SevenNet-0 (machine-learned potential) predicts that LiInTaNbN4 (F222, #22) has a mixing energy relative to LiInTa2N4 and LiInNb2N4 in the I-4m2 structure of -11.70 meV/atom.